First-principles data

compound & space group & case & functional & remark & result & observed \\
\hline
LiMgVO4 & Cmcm & (111) surface & r2SCAN+rVV10 & - & surface energy 1.05 J/m² & - \\
protactinium(V) chloride & C2/c & - & rev-vdW-DF2 & - & ΔHf -2.00 eV atom⁻¹ & formation enthalpy = -1145 kJ/mol (single crystal, 298 K) \\
SrBiSb & Cmcm & - & r2SCAN+rVV10, for the best-conducting or the mean polarisation & above a zero of ε1 at 2.48 eV that is too damped to count & energy of the lowest-lying plasmon mode for the most conducting or the mean polarization 13.28 eV & - \\
Sc4CO & Imma & - & r²SCAN & - & mean atomic volume 16.3 A^3/atom & - \\
BiSb3Te3 & R-3m & - & HSE & - & calculated energy band gap 0.00 eV & - \\
SrZrN2 & R-3m & - & HSE & - & calculated direct band gap 1.72 eV; calculated Eg (with SOC) 1.13 eV; ρ 5.95 g cm⁻³; energy above the lowest-energy combination of other phases 11 meV atom⁻¹ & - \\
Ag2TeI4 & I4/m & - & HSE & - & calculated direct band gap 2.37 eV & - \\
beta-iron(III) molybdate & - & - & r2SCAN+U & without LO-TO splitting & ω_max(Γ) 1002 1/cm & - \\
trigonal Bi2Ge2Te5 & - & - & rev-vdW-DF2 & - & mean atomic volume 31.2 A^3/atom & - \\
Pm3CO2 & C2/c & - & phonons alone in r2SCAN, at 300 K & - & r2SCAN electron mean free path at room temperature 8.9 nm & - \\
Rb3PtO4 & I4/mmm & - & HSE06, on the structure from r2SCAN & - & optical permittivity ε_opt 3.98 & - \\
chalcopyrite zinc tin diphosphide & I-42d & temperature: 600, bands: hse06, carriers: electrons, doping: 19 & AMSET without the carriers' screening of phonons (r2SCAN's bands fitted to HSE06's, with spin-orbit coupling) & - & fraction of electron scattering due to polar phonons in the pure crystal at 600 K 89 %; intrinsic electron–polar-phonon scattering rate at 600 K 17.1 per ps; electrical conductivity σ calculated with AMSET for 10¹⁹ cm⁻³ electron doping at 600 K 407 S/cm; Seebeck coefficient calculated with AMSET at 600 K and an electron concentration of 10¹⁹ cm⁻³ -218 uV/K & - \\
lithium zinc thiophosphate & I-4 & - & r2SCAN+rVV10 & - & rigidity modulus 17 GPa; modulus of elasticity 44 GPa & - \\
NaNi2IO6 & R3 & - & r2SCAN+U & - & ΔHf -1.05 eV atom⁻¹ & - \\
Sb2AsS2 & C2/m & carriers: electrons & HSE & - & effective mass m* of electrons along the axis of smallest mass from the HSE06 hybrid functional 0.09 m0; maximum eigenvalue of the electron effective mass tensor at the HSE06 level 1.41 m0; assured DOS mass md* for electrons from HSE06 0.44 m0; electron Fermi-surface complexity factor calculated with the HSE06 hybrid functional 2.6; assured HSE06 conduction-band complexity factor 2.6; minimum same-k energy spacing from the lowest conduction band to the next near the conduction band minimum in HSE06 0.42 eV & - \\
Bi4Sb3Te & Pm & - & r2SCAN+rVV10 & - & mean atomic volume 32.7 A^3/atom & - \\